* a free-standing (110) film of 8 cation layers cut from polar orthorhombic (Pca21) ZrO2, polar axis c, with 1 H2O taken up on each face per 37 Å² cell: r2SCAN+rVV10 (remark: not checked against measurements) percentage change from bulk in the separation of cation layers 1 and 2 (labelled from the surface inwards, mean of upper and lower faces) -7.7 %, percentage change from bulk in the separation of cation layers 2 and 3 (labelled from the surface inwards, mean of upper and lower faces) 3.3 %, percentage change from bulk in the separation of cation layers 3 and 4 (labelled from the surface inwards, mean of upper and lower faces) -1.8 %, percentage change from bulk in the separation of cation layers 4 and 5 (labelled from the surface inwards, mean of upper and lower faces) 1.1 %
* trigonal FOY, carbon replacing yttrium (C(Y)): r2SCAN (remark: the spin is unsure) number of unpaired electrons (q = +1) 0.0, number of unpaired electrons (q = -1) 0.0, number of unpaired electrons (q = -2) 1, number of unpaired electrons (q = -3) 2, local magnetic moment on the C atom in charge state -2, within its PAW sphere 0.37 μB, local magnetic moment on the C atom in charge state -3, within its PAW sphere 0.52 μB
* (100)-oriented Si0.5Ge0.5 in the 2×1 dimer reconstruction with one chemisorbed H at every dimer atom, O atom (in CO; bonded to C) of reacted CO (inserted into a surface Ge-Si bond), coverage 0.82 per nm²: PBEsol ΔSCF on r2SCAN+rVV10 geometries (remark: not checked against measurements; one random arrangement of the alloy; other products may be lower; less sure, as electrons probably drifted into a level that the hole pulls down) chemical shift ΔEb of the oxygen 1s binding energy relative to oxygen bonded to carbon in CO vapour -7.09 eV
* amorphous oxide with a metal composition of In:Ga:Zn = 4:2:3, In atom (neighbours O at 2.02, 2.14, 2.19, 2.26 and 2.29 Å; H at 1.94 Å; nearest metal In at 3.07 Å; 1.94 Å from the defect) at an O vacancy holding two H (charge +2; as one H on metal and a hydroxyl; the missing O was bonded to 3 In and 1 Zn; nearest metals In at 2.0 Å, Zn at 2.1 Å, In at 2.3 Å, In at 2.7 Å and Ga at 3.1 Å): HSE06 ΔSCF on r2SCAN geometries (remark: not checked against measurements; a learned potential made the glass; without the cell's charged background, about 0.2 eV higher per unit of positive charge) In 3d core-level binding energy shift relative to the In average in the defect-free film -0.16 eV
* wurtzite OZn in P6_3mc, vacancy-fluorine pair (Va(Zn)–F(O)), charge +1, spin 1, about Cs symmetry, nucleus: Zn with 4 O at 1.94 to 2.01 Å, 2.01 Å from the atom with the most spin, mean of 2 alike, the higher in isotropic coupling's size of 2 such: r2SCAN on HSE06 geometries CQ(⁶⁷Zn) 13.2 MHz, site spin magnetisation (Voronoi-cell integration) 0.013 electrons
* (101) surface of α-cristobalite SiO2 with 4.9 Q³ silanols/nm², band of the bend of OH bonded to Si (mixed with the rock of CH3 bonded to N; the higher in wavenumber of 2 such; one mode per cell) at the reacting site before the step O-Hf(C5H5)(NMe2)2* → O-HfH(C5H5)(NMe2)* + MeN=CH2 (earlier: HfCp(NMe2)3 binds at O-H and loses NMe2 as HNMe2), 1.6 nm² cell: r2SCAN+rVV10 (remark: not checked against measurements) IR intensity per cell from the dynamic dipole normal to the surface 50 km/mol
* gaseous NbBr3, name: niobium tribromide: ωB97M-V//ωB97X-D3(BJ) (remark: the singlet is spin-contaminated, so the true gap is probably about twice this) ΔE_elec(singlet − triplet) 0.20 eV
* reaction Ir(CH3C(O)CHC(CH2)O)* → Ir* + CH3C(O)CHC(CH2)O* on Si-terminated IrSi(011) (axes b < a < c): harmonic transition-state theory on r2SCAN+rVV10//rev-vdW-DF2 (remark: the same calculation in rev-vdW-DF2 missed its lab check on barriers; the surface itself rearranges; the barrier may be too low, as DFT didn't follow the whole path; DFT didn't follow the whole path) log10 of the forward rate constant in s⁻¹ at 200 °C -1.4, log10 of the forward rate constant in s⁻¹ at 300 °C 1.1, log10 of the forward rate constant in s⁻¹ at 400 °C 2.9, lg(k_rev/s⁻¹) at 300 °C, site-normalised, unit coverages 0.4